Calculated properties

Compound & Case & Method & Remark & Result \\
\hline
Si(111), with one H on each top Si atom, then modified (added HF: 1.7 per nm²) & recoil ejection of SiHF2 from the surface, kick along the outward normal to the group SiHF2 as a whole, which has 1 Si-Si bond to the surface and whose Si lies 0.65 Å below the highest atom, 1.15 nm² cell at 0 K, one trajectory after a recoil of 4.473 eV & r²SCAN molecular dynamics & - & gain in potential energy (at 14.8 fs) 0.63 eV; gain in potential energy (at 31.3 fs) 1.39 eV; gain in potential energy (at 50.8 fs) 2.25 eV; gain in potential energy (at 77.8 fs) 3.32 eV; gain in potential energy (at 115.3 fs) 3.77 eV \\
clean (111)-oriented platinum surface & one impact of a neutral 6.8 eV Xe atom, incident at 30° from the normal, on a line that passes 1.00 Å from Pt at the top and 1.90 Å from Pt at the top, slab at 0 K, depths below the host's highest atom, negative above it & r²SCAN molecular dynamics & one trajectory, not a mean & gain in potential energy (at 1.3 fs) -0.06 eV; gain in potential energy (at 24 fs) -0.10 eV; gain in potential energy (at 44.4 fs) -0.10 eV; gain in potential energy (at 64.9 fs) 0.20 eV; gain in potential energy (at 86.4 fs) 1.37 eV; gain in potential energy (at 107.2 fs) 3.84 eV \\
clean (110)-oriented tungsten surface & one impact of a neutral 25 eV F atom, incident along the normal, on a line that passes 0.87 Å from W at the top and 0.84 Å from W 2.1 Å below the top, slab at 0 K, depths below the host's highest atom, negative above it & r²SCAN molecular dynamics & one trajectory, not a mean & gain in potential energy (at 97.2 fs) 4.97 eV; gain in potential energy (at 139.2 fs) 4.29 eV \\
fluorinated monoclinic HfO2(-111), with 18.3 F per nm² & one impact of a neutral 25 eV H atom, incident along the normal, on a line that passes 1.14 Å from F 1.0 Å above the top and 1.30 Å from Hf 0.5 Å below the top, slab at 0 K, depths below the host's highest atom, negative above it & r²SCAN molecular dynamics & one trajectory, not a mean & gain in potential energy (at 5.7 fs) 4.12 eV; gain in potential energy (at 6.7 fs) 4.26 eV; gain in potential energy (at 14.8 fs) 1.87 eV; gain in potential energy (at 25.5 fs) 8.56 eV; gain in potential energy (at 30.4 fs) 14.55 eV; gain in potential energy (at 34.3 fs) 5.57 eV \\
graphite(0001) surface & one impact of a neutral 5 eV Ar atom, incident at 60° from the normal, on a line that passes 1.42 Å from C at the top and 1.17 Å from C at the top, slab at 0 K, depths below the host's highest atom, negative above it & r²SCAN molecular dynamics & the total energy wasn't well conserved; one trajectory, not a mean & gain in potential energy (at 72.8 fs) 1.00 eV; gain in potential energy (at 88.4 fs) 0.85 eV; gain in potential energy (at 104 fs) 0.71 eV; gain in potential energy (at 119.6 fs) 0.65 eV; gain in potential energy (at 150.7 fs) 0.56 eV; gain in potential energy (at 166.3 fs) 0.51 eV \\
hydrogen-terminated Si$_{0.5}$Ge$_{0.5}$ (100)-(2×1) with singly capped dimer atoms, modified by adding 1.6 × 10¹⁴ cm⁻² of HCl & recoil ejection of SiH2 from the surface, kick along the outward normal to the group SiH2 as a whole, which has 1 Si-Si and 1 Si-Ge bonds to the surface and whose Si lies 1.87 Å below the highest atom, 1.22 nm² cell at 0 K, one trajectory after a recoil of 5.673 eV & r²SCAN molecular dynamics & - & gain in potential energy (at 8.95 fs) 0.86 eV; gain in potential energy (at 19.46 fs) 2.47 eV; gain in potential energy (at 33.43 fs) 3.87 eV; gain in potential energy (at 52.35 fs) 4.66 eV; gain in potential energy (at 85.35 fs) 4.91 eV; gain in potential energy (at 131.55 fs) 4.97 eV \\
rearranged form of amorphous SiO2 with F & one impact of a neutral 15 eV Ar atom, incident along the normal, on a line that passes 0.56 Å from F 1.4 Å below the top and 0.92 Å from Si 2.3 Å below the top, slab at 0 K, depths below the host's highest atom, negative above it & r²SCAN molecular dynamics & the total energy wasn't well conserved; one trajectory, not a mean; a learned potential made the glass & gain in potential energy (at 1.3 fs) -0.02 eV; gain in potential energy (at 8.9 fs) 0.12 eV; gain in potential energy (at 16.7 fs) 1.75 eV; gain in potential energy (at 23.8 fs) 5.43 eV; gain in potential energy (at 27.8 fs) 4.85 eV; gain in potential energy (at 47.5 fs) 7.75 eV \\
β-Si3N4(0001) with 6.0 OH and 6.0 NH per nm² & recoil ejection of NH from the surface, kick along the outward normal to the group NH as a whole, which has 2 N-Si bonds to the surface and whose N lies 1.35 Å below the highest atom, 1.50 nm² cell at 0 K, one trajectory after a recoil of 11.47 eV & r²SCAN molecular dynamics & - & gain in potential energy (at 4.56 fs) 1.93 eV; gain in potential energy (at 9.79 fs) 4.67 eV; gain in potential energy (at 16.07 fs) 6.38 eV; gain in potential energy (at 22.98 fs) 7.61 eV; gain in potential energy (at 33.28 fs) 8.26 eV; gain in potential energy (at 45.3 fs) 9.66 eV \\
initially bare TiN(100), then modified (N replaced by O: 8.4 per nm²) & recoil ejection of Ti from the surface, kick along the outward normal to the Ti atom, which has 2 Ti-N and 3 Ti-O bonds to the surface and lies 0.36 Å below the highest atom, 0.71 nm² cell at 0 K, one trajectory after a recoil of 6.922 eV & r²SCAN molecular dynamics & - & gain in potential energy (at 10.02 fs) 0.84 eV; gain in potential energy (at 21.41 fs) 1.98 eV; gain in potential energy (at 34.43 fs) 3.24 eV; gain in potential energy (at 47.39 fs) 4.18 eV; gain in potential energy (at 67.04 fs) 5.05 eV; gain in potential energy (at 86.69 fs) 5.58 eV \\